Formula; Space group; System; Theory; Calculated E_gap [eV]; experiment
LiCuAl2Se4; I-4; -; DFT-HSE06; 3.03; -
CaLaTeSe; P4mm; 4 + 4 superlattice; HSE12; 0.00; -
MnPtSe4; C2/m; -; HSE03; 0.00; -
rhombohedral CdHgSeS; R-3m, rhombohedral; 2 + 2 superlattice; DFT-PBEsol; 0.00; -
orthorhombic CdSnSe; Cmme, orthorhombic; -; r²SCAN-L; 0.00; -
orthorhombic CrMnAs2; Pmn2_1, orthorhombic; -; optB86b-vdW; 0.00; -
cubic InS; Fm-3m, cubic; -; HSE12s; 0.00; InS (β, orthorhombic, Pnnm): band gap 2.07 eV (indirect)
monoclinic Li2GeSe3; Cc, monoclinic; -; DFT-HSE06; 2.70; -
orthorhombic MnNiSeS; Pmm2, orthorhombic; 1 + 1 superlattice; optPBE-vdW; 0.00; -
rhombohedral Y2Ir3Ga; R-3m, rhombohedral; -; DFT-HSE06; 0.00; -
tetragonal La2VWN4; P4/mmm, tetragonal; 1 + 1 superlattice; DFT-HSE06; 0.00; -
tetragonal La2Rh4Si4ON; P4/mmm, tetragonal; 1 + 1 superlattice; AM05; 0.00; -
rhombohedral Pb2CdHgS3Se; R3m, rhombohedral; 1 + 1 superlattice; DFT (LDA); 0.22; -
InSnCu2; P-6m2; 3 + 3 superlattice; DFT-HSE06; 0.00; -
orthorhombic Sr2SiGeO6; Pmma, orthorhombic; 2 + 2 superlattice; DFT-HSE06; 2.78; -
Co6AlGa; P4/mmm; 1 + 1 superlattice; DFT (LDA); 0.00; -